With DFT-r2SCAN, we obtain for the (100) surface of rutile SnO2 (P42/mnm) (9.5 Å film) (remark: doubtful: it includes the strain energy of another functional's geometry) a surface energy of 1.52 J/m².